With optB88-vdW//r2SCAN+rVV10, we obtain for MoF6 adsorbed on a full inhibitor layer of aniline (bound by aniline → C6H6N* + ½ H2; 2.7 per nm²) on clean (110) surface of tungsten (1.48 nm² supercell) (remark: not checked against measurements) a molecular adsorption energy (negative if bound) of -2.14 eV.
Calculations on tricarbonyl(2,3-dimethylbutadiene)ruthenium adsorbed on TiN(111), with a full layer of F in the places of the next N (0.93 nm² cell, gas at 10 Pa) with transition-state theory on rev-vdW-DF2//r2SCAN+rVV10 (remark: not checked against measurements) yield a log10 of the equilibrium fractional coverage by the intact molecule, ignoring reactions (250 °C) of -10.3.
Calculations on the reaction C4H11O3Si* + H* → Si(nBu)(OH)3 at a full inhibitor layer of butyltrihydroxysilane (bound by Si(nBu)(OH)3 + OH* → SiC4H11O3* + H2O; 4.2 per nm²) on amorphous HfO2 with 6.7 OH per nm² (1.19 nm² cell) with r2SCAN+rVV10 (remark: this method missed its lab check on layers' densities and losses; one patch of a glass that a learned potential made; the reference surface relaxed to a lower form) yield an activation barrier of 0.84 eV, a reaction energy (to the adsorbed products) of 0.27 eV, a reaction energy (to the separated products) of 2.53 eV and a desorption energy of the gaseous product of 2.26 eV.
Calculations on (cyclopentadienyl)tris(dimethylamido)hafnium adsorbed on a full inhibitor layer of octylphosphonic acid (bound by OctPO3H2 → PC8H18O3* + ½ H2; 5.4 per nm²), less one molecule per cell, on clean (111) surface of copper (A = 1.48 nm², P = 10 Pa) with transition-state theory on optB88-vdW//r2SCAN+rVV10 (remark: not checked against measurements; the reference layer relaxed to a lower form; with estimated vibrations) yield a log10 of the equilibrium fractional coverage by the intact molecule, ignoring reactions (250 °C) of -8.2.
Calculations on WCl5 adsorbed on clean (110) surface of molybdenum (A = 1.12 nm², P = 10 Pa) with transition-state theory on rev-vdW-DF2//r2SCAN+rVV10 (remark: this method missed its lab check on desorption) yield a log10 of the equilibrium fractional coverage by the intact molecule, ignoring reactions (250 °C) of 0.0.
Calculations on the reaction ZnEt2 → ZnEt* + Et* (ZnEt2 = diethylzinc) on amorphous Al2O3 with 7.2 OH per nm² (1.11 nm² cell, gas at 10 Pa) with transition-state theory on r2SCAN+rVV10 (remark: this method missed its lab check on sticking probabilities; an approximate top, which may be no true saddle; one patch of a glass that a learned potential made; other bonds change too; the slab has a lower form; with estimated vibrations) yield a log10 of the rate constant of the reaction from the adsorbed state in s⁻¹ (250 °C) of 2.5.
Calculations on the reaction Hf(NMe2)4 → C8H23HfN4* + H* (by C-H scission; Hf(NMe2)4 = tetrakis(dimethylamido)hafnium) at a full inhibitor layer of butanethiol (bound by BuSH → C4H9S* + ½ H2; 7.0 per nm²), less one molecule per cell, on clean (111) surface of rhodium (0.99 nm² supercell) with r2SCAN+rVV10 (remark: not checked against measurements; a surface atom is drawn up, over an unknown barrier; from a constrained structure, not a true saddle; r2SCAN+rVV10's magnetism here may be an artefact; the reference layer relaxed to a lower form) yield a transition-state energy (relative to the separated reactants) of 3.55 eV, an activation barrier (from the adsorbed state) of 4.19 eV and a shift of the transition-state energy by the inhibitor (inhibited less uninhibited surface, each at its best site) of 7.18 eV.
With r2SCAN+rVV10, we obtain for the reaction CoCp2 → C10H9Co* + H* (by C-H scission; CoCp2 = bis(cyclopentadienyl)cobalt) at a full inhibitor layer of butanethiol (bound by BuSH → C4H9S* + ½ H2; 5.7 per nm²), less one molecule per cell, on bare Ru(0001) (1.57 nm² cell) (remark: the inhibitors move aside, over an unknown barrier) a reacting C-H distance at the transition state of 1.54 Å, a reacting H-Ru distance at the transition state of 1.67 Å and a reacting C-Ru distance at the transition state of 2.04 Å.
Calculations on the reaction MoCl5 → MoCl4(Cl)* + Cl* (in which the surface's Si-Cl bond parts, with what it took from the surface in brackets) on alpha-cristobalite SiO2(101) with a surface Cl concentration of 4.9 atoms nm⁻² (1.63 nm² supercell) with rev-vdW-DF2//r2SCAN+rVV10 (remark: not checked against measurements) yield a reaction energy (from the separated reactants to the adsorbed products) of -0.35 eV.